PBE predicts that delta-SnAu (sheared by +3% between the [0001] and [11-20] axes) (remark: doubtful: the differences between the cells may be largely numerical noise or rounding; without LO-TO splitting) has a top optical phonon of 152 cm⁻¹.

HSE06 predicts that alpha-Ga4GeO8 has a calculated smallest direct gap of 4.196 eV.

r²SCAN+D3(BJ) predicts that MoWS3Se (Cm) has a lattice constant a of 12.67 Å, a lattice constant b of 3.206 Å, a lattice constant c of 5.546 Å, a density of 6.779 g/cm³, a mean distance to the nearest neighbour of 2.419 Å and a β of the conventional cell of 98.34 °.

PBE gives Ga6AsN5 (P31m) a mean electron mass of 0.11 electron masses.

r²SCAN+rVV10 predicts that SnBa2GeF8 (P4mm) has a mean electron mass of 0.67 electron masses.

PBEsol predicts that tetragonal ZrOS (P4/nmm) (-2% uniaxial strain along [110]) has a lowest optical phonon at the zone centre (negative if imaginary) of 168.8 cm⁻¹.

PBE gives Al2SbAs (R3m) (-1.6% equibiaxial strain in (0001)) an energy relative to the unstrained cell of 5.516 meV/atom and a mean in-plane stress, positive in tension of -2.086 GPa.

LDA predicts that NiO2 (R-3m) (started as R-3m) has an energy of formation of -0.97 eV per atom.

PBE0 gives In3ScN4 (Pm-3m) (uniaxially strained by +2.4% along [111]) (remark: doubtful: the step to a band edge, which was taken from another method's bands, may not hold here) a calculated band gap of 1.53 eV.

PBE gives Al3Ga3Au2 (P-4m2) a density of states within about 0.2 eV of the Fermi level of 0.347 states/eV per atom.

MACE-MPA-0 (machine-learned potential) gives PbK2F4 (I4/mmm) a volume of 23.4 Å³ per atom.

r2SCAN gives BiInO2 (P4mm) a volume of 18.4 Å³ per atom.